{"compound": "Ir8Mo", "system": "(100) surface slab, about 8 Å thick ({110} on the underlying cubic axes)", "method": "HSE", "E_vac − EF [eV]": 4.66}
{"compound": "trigonal Cr2PdTe6", "space_group": "P-31m, no. 162", "system": "two-dimensional crystal, 1 layer", "method": "LDA", "remark": "doubtful", "E_vac − EF [eV]": 5.17}
{"compound": "cubic Ni3Rh", "space_group": "Pm-3m, no. 221", "system": "(1 1 1)-oriented surface, 4.1 Å film", "method": "vdW-DF-cx", "E_vac − EF [eV]": 4.92}
{"compound": "marcasite-type osmium ditelluride", "system": "(0 1 0)-oriented surface, 9.6 Å film", "method": "r²SCAN", "E_vac − EF [eV]": 4.86}
{"compound": "hexagonal Mg2NiSi", "space_group": "P63/mmc, no. 194", "system": "(10-10)-oriented surface, 3.5 Å film", "method": "HSE12s", "remark": "doubtful", "E_vac − EF [eV]": 2.63}
{"compound": "Sc2AsS", "space_group": "R-3m", "system": "(10-10) surface, 10.8 Å film", "method": "GGA-PBEsol", "E_vac − EF [eV]": 3.79}
{"compound": "gamma′-Co3Ti", "system": "(3 1 1)-oriented surface, 5.3 Å film", "method": "r²SCAN+rVV10", "remark": "doubtful", "E_vac − EF [eV]": 4.20}
{"compound": "Hf4MgN5", "system": "(001) surface slab, about 9 Å thick ({100} on the underlying cubic axes), with Cd for the outermost Mg", "method": "GGA-PBEsol", "E_vac − EF [eV]": 3.83}
{"compound": "hexagonal Ag3LaZn2", "space_group": "P63/mmc, no. 194", "system": "(10-10)-oriented surface, 3.9 Å film", "method": "vdW-DF-C09", "E_vac − EF [eV]": 3.39}
{"compound": "monoclinic Se5SiY5", "space_group": "C2/m, no. 12", "system": "(1 0 0)-oriented surface, 12.1 Å film", "method": "HSE12", "remark": "doubtful", "E_vac − EF [eV]": 3.18}
{"compound": "tetragonal Ag7Cu3", "space_group": "P4mm, no. 99", "system": "(1 1 0)-oriented surface, 8.0 Å film", "method": "GGA-PBEsol", "E_vac − EF [eV]": 4.47}
{"compound": "monoclinic AgAl6Cu2Ni", "space_group": "Cm, no. 8", "system": "(0 1 0)-oriented surface, 4.1 Å film", "method": "LDA", "E_vac − EF [eV]": 4.48}